ordered Ba0.5Sr0.5InO3 (Fm-3m, No. 225)
functional: HSE06
bulk modulus: 123 GPa

MgAgCu (P4/nmm)
functional: PET-MAD-S 1.6 (machine-learned potential)
bulk modulus: 73 GPa

AlRuAs (P4/nmm, No. 129)
functional: MACE-MPA-0 (machine-learned potential)
bulk modulus: 112 GPa

NbNi2Si3 (P-4m2)
functional: HSE06
bulk modulus: 178 GPa

Mg3Y6AlIn2 (Immm, No. 71)
functional: PET-OMat-S (machine-learned potential)
bulk modulus: 52 GPa

Mo3Ni (Pm-3n, No. 223)
functional: r2SCAN
bulk modulus: 265 GPa

ordered CoPSe0.75S0.25 (R3, No. 146)
functional: PET-OMat-S+D3(BJ) (machine-learned potential)
bulk modulus: 155 GPa

La4N2O3 (C2/m, No. 12)
functional: PET-OMat-S+D3(BJ) (machine-learned potential)
bulk modulus: 88 GPa

Sc3NiCu2 (Cmmm, No. 65)
functional: HSE06
bulk modulus: 96 GPa

ordered PdAl0.75Ga0.25 (Im-3m, No. 229)
functional: HSE06
bulk modulus: 165 GPa

K4AgCl5 (R-3m)
functional: PBEsol0
bulk modulus: 24 GPa

Zr2PtPd (Amm2, No. 38)
functional: MACE-MPA-0 (machine-learned potential)
bulk modulus: 134 GPa

ordered SnS0.375Se0.125Te0.5 (R-3m, No. 166)
functional: PBEsol
bulk modulus: 53 GPa

YNiSi (P63/mmc, No. 194)
functional: r2SCAN
bulk modulus: 113 GPa

BaMg2As2 (C2/m, No. 12)
functional: r2SCAN
bulk modulus: 50 GPa

YNaSSe (Cmmm, No. 65)
functional: MACE-MPA-0 (machine-learned potential)
bulk modulus: 52 GPa

TaRu2 (P63/mmc, No. 194)
functional: HSE06
bulk modulus: 289 GPa

LiMoOsAl (F-43m, No. 216)
functional: PBEsol
bulk modulus: 201 GPa

CaAlNbIr2 (I-4m2, No. 119)
functional: PBEsol
bulk modulus: 146 GPa

NaLiAg2Sr2S4 (Cm)
functional: PBEsol
bulk modulus: 54 GPa

Sn2Te5 (C2/m, No. 12)
functional: PBEsol
bulk modulus: 18 GPa

Pt2NiAl (P4/mmm, No. 123)
functional: HSE06
bulk modulus: 232 GPa

ordered In1.5Ga1.5As2Bi (P3m1, No. 156)
functional: PET-MAD-S 1.6 (machine-learned potential)
bulk modulus: 50 GPa

Cd2AgInS4 (Cm, No. 8)
functional: PET-OMAD-S (machine-learned potential)
bulk modulus: 58 GPa

Pb2WO5 (C2/c, No. 15)
functional: HSE06
bulk modulus: 75 GPa

Li2SnSTe2 (P3m1, No. 156)
functional: PET-OMAD-S (machine-learned potential)
bulk modulus: 38 GPa

K2TlInO4 (P2/m, No. 10)
functional: PBEsol
bulk modulus: 89 GPa

ScGa2AlO6 (R-3, No. 148)
functional: PBEsol
bulk modulus: 181 GPa

CuGaSeS (Cc, No. 9)
functional: PBEsol
bulk modulus: 78 GPa

RaSnCl6 (R-3)
functional: PBEsol
bulk modulus: 22 GPa

Ta4WC2N3 (P3m1, No. 156)
functional: SevenNet-0 (machine-learned potential)
bulk modulus: 274 GPa

RbCsTe (P4/nmm, No. 129)
functional: SevenNet-0 (machine-learned potential)
bulk modulus: 6 GPa